crystal  symmetry  system  method  remark  result
diamond cubic silicon  -  substitutional S paired with a Cl interstitial, charge 0, Cs symmetry, atom: the defect's S, with 2 Si as neighbours  HSE06 at r²SCAN's lattice  -  single-atom (Einstein) wavenumber (stiffest axis, with all other atoms held, 64-site cell, one k-point) 381 cm-1
amorphous Ga-Zn-O with Ga:Zn = 5:1  -  O atom (bonded to 3 Ga; 3.15 Å from the defect) at interstitial H (charge -1; as H on metal; nearest metals Ga at 1.6 Å, Ga at 2.6 Å, Ga at 2.7 Å, Ga at 2.8 Å and Zn at 2.9 Å)  HSE06 on r²SCAN geometries  such values missed their lab check; a learned potential made the glass; usually not the lowest form at this charge  quadrupole coupling C_Q of ¹⁷O 4.62 MHz
amorphous InGaZnO4 with 6.9 OH per nm²  -  band of the bend of OH bonded to In and Zn (the higher in wavenumber of 2 such; one mode per cell) at the reacting site after the step O-H* + O-AlMe2* → (O)2AlMe* + CH4 (earlier: AlMe3 monomer binds at O-H and loses Me as CH4), 1.2 nm² cell  r²SCAN+rVV10  not checked against measurements; one small patch, and a learned potential made the glass; noisy force constants; the product may have lower forms  infrared intensity (per cell, field normal to the surface) 1.7 km/mol
aminated m-HfO2(001) surface with bridging NH2 and bridging OH coverages of 3.8 and 3.8 nm⁻², respectively  -  C atom (in C8H25HfN4; bonded to 3 H and N; one of 8 alike) of reacted Hf(NMe2)4 (turned into C8H25HfN4 (with H from the slab, on N and O)), at a coverage of 0.95/nm²  r²SCAN ΔSCF on r²SCAN+rVV10 geometries  its lab check passed, but had no case like this; the surface is metastable, as it has a lower form; other products may be lower  core-level C 1s binding energy (from the vacuum level of the adsorbate-free surface, calibrated to one measured line) 289.60 eV
a Ge vacancy near the interface of SiO2 on relaxed Si0.25Ge0.75(001)  -  9.0 Å into the Si0.25Ge0.75 from interface 2, at a site bonded to 3 Ge + 1 Si  DFT-HSE06  one site in one model; one charge is only metastable; not converged with the cell's size; this method missed its lab check  transition level above valence band of Si0.25Ge0.75 (-2/-3) 0.87 eV; transition level below conduction band of Si0.25Ge0.75 (-2/-3) -0.04 eV; transition level above valence band of amorphous SiO2 (-2/-3) 5.23 eV; transition level below conduction band of amorphous SiO2 (-2/-3) 2.24 eV; transition level above valence band of Si0.25Ge0.75 (-3/-4) 1.20 eV; transition level below conduction band of Si0.25Ge0.75 (-3/-4) -0.36 eV
amorphous In-Zn-O with In:Zn = 1:3  -  Zn atom (bonded to 5 O; to 4 O without the defect; 3.83 Å from the defect) at an O vacancy with one H 3.7 Å away (charge -1; as H on metal; the missing O was bonded to 4 Zn; the metals nearest to the vacant site are Zn at 1.3 Å, Zn at 1.7 Å, Zn at 1.7 Å, Zn at 2.8 Å and In at 3.3 Å)  DFT-r2SCAN  not checked against measurements; a learned potential made the glass; it may ionize in a larger cell; metals trap two of the electrons, and in HSE06 such forms are almost never as stable as charge +1; includes a lasting rearrangement of the glass; without the cell's charged background, about 0.2 eV higher per unit of positive charge; with the core hole its sign may differ  initial-state Zn 1s binding-energy shift (relative to its element's mean in the defect-free film) -0.34 eV; initial-state Zn 1s binding-energy shift (relative to the same atom without the defect) -0.27 eV
gas-phase complex formed between NbI5 and (CH3)2NNH2 before protolysis releases HI and leaves Nb(CH3N(CH3)NH)I4  -  2S+1 = 1  r²SCAN-D4//ωB97X-D3(BJ)  not checked against measurements  enthalpy at 298 K relative to the separated reactants -70.2 kJ/mol
an Al vacancy near the interface of Si3N4 on the polar faces of Al0.25Ga0.75N  -  5.8 Å into the Al0.25Ga0.75N from interface 1, the metal face, (0001), of Al0.25Ga0.75N against Si3N4, at a site bonded to 4 N  DFT-HSE06  one site in one model; the defect moves or rebonds away from this site  net spin moment (charge state +4) 1 μB; shortest distance across the vacancy, N-N (charge state +4) 1.26 Å; largest Hirshfeld spin of one atom, on N (charge state +4) 0.73 μB
Ga_Si defect near the interface of SiO2 with the polar faces of GaN  -  interface 1 between GaN (Ga face, (0001)) and amorphous SiO2, 5.9 Å into the SiO2, 4 O nearest neighbours  DFT-r2SCAN  one site in one model; the same calculation in HSE06 missed its lab check  transition level above valence band of GaN (0/-1) 0.04 eV
supported Mg_2 cluster on θ-TaN(0001) terminated by a complete NH layer at the next N positions  -  unreacted on the surface  RPBE  the same calculation in r2SCAN+rVV10 missed its lab check; an idealized termination  energy of the heaped or upright form less the flat-lying form 0.47 eV
Ir(CH2CHCH) adsorbed on Si-terminated IrSi(011) (axes b < a < c) with 2.5 Cl per nm² adsorbed beforehand  -  surface cell area 1.57 nm²  rev-vdW-DF2  -  longest C-C bond length within the adsorbate 1.46 Å
HZO  Pc  C-for-O substitution paired with a Si-for-Hf substitution, polar orthorhombic phase, Hf and Zr in alternate (001) planes, charge +1, spin 1/2, on the O site with 2 Hf and 1 Zr at a mean 2.11 Å, about C1 symmetry, nucleus: Zr with 7 O at 2.02 to 2.87 Å and 1 C at 2.45 Å, 2.45 Å from the atom with the most spin  DD-PBE0 on HSE06 geometries  the isotropic part is numerically unsure by about 3 MHz; the isotropic part lacks core polarization  isotropic ⁹¹Zr hyperfine coupling a 14.1 MHz